First-principles data

| crystal | case | functional | remark | result |
|---|---|---|---|---|
| clean TiN(100) surface | reaction Mo(NMe2)4 → C8H23MoN4* + H* (by C-H scission, on the surface's metal atoms; Mo(NMe2)4 = tetrakis(dimethylamido)molybdenum) at a full inhibitor layer of acetic acid (bound by AcOH → C2H3O2* + ½ H2; 5.6 per nm²), 1.78 nm² surface unit cell | optB88-vdW//r2SCAN+rVV10 | not checked against measurements; from a constrained structure, not a true saddle | transition-state energy relative to the separated reactants 2.64 eV; change in transition-state energy due to the inhibitor (inhibited − uninhibited, most favorable site on each) 5.31 eV |
| amorphous Si₃N₄, surface groups: 4.3 NH₂/nm² + 4.3 NH/nm² | reaction [C2H4S2]H* + MoO2Cl2 → [C2H4S2]MoO2Cl* + HCl at a full inhibitor layer of 1,2-ethanedithiol (bound by ethanedithiol + NH2* → C2H5S2* + NH3; 3.4 per nm²), 1.16 nm² surface unit cell | optB88-vdW//r2SCAN+rVV10 | not checked against measurements; its edge-sharing tetrahedra may be unusually reactive; one patch of a glass that a learned potential made; the reference layer relaxed to a lower form; the slab has a lower form | transition-state energy relative to the separated reactants 0.16 eV; activation barrier from the adsorbed state 0.86 eV; reaction energy to the adsorbed products, relative to the separated reactants -0.45 eV; reaction energy between isolated reactants and isolated products -0.08 eV |
| amorphous SiO₂ film surface with an areal OH density of 4.1/nm² | reaction O-H* + HfCp(NMe2)3 → O-Hf(C5H5)(NMe2)2* + HNMe2 (HfCp(NMe2)3 = (cyclopentadienyl)tris(dimethylamido)hafnium) at a full inhibitor layer of (dimethylamino)trimethylsilane (bound by SiMe3(NMe2) + H* → SiC3H9* + C2H7N; 2.8 per nm²), less one molecule per cell,, 1.45 nm² surface unit cell | rev-vdW-DF2//r2SCAN+rVV10 | not checked against measurements; one patch of a glass that a learned potential made; the slab has a lower form | transition-state energy relative to the separated reactants -0.44 eV; activation barrier from the adsorbed state 0.25 eV; change in transition-state energy due to the inhibitor (inhibited − uninhibited, most favorable site on each) 1.02 eV; reaction energy to the adsorbed products, relative to the separated reactants -0.77 eV; reaction energy between isolated reactants and isolated products -0.85 eV |
| hydroxylated monoclinic HfO₂(1̄11) surface with terminal and bridging OH densities of 2.3 and 2.3 nm⁻², respectively | reaction O-H* + MoOCl4 → O-MoOCl3* + HCl (first ligand exchange), surface cell area 1.31 nm² | ωB97M-V//r2SCAN+rVV10 | r2SCAN+rVV10 missed its lab check on barriers; a lower path may exist | transition-state energy relative to the separated reactants -0.96 eV; reverse barrier from the adsorbed products 1.39 eV |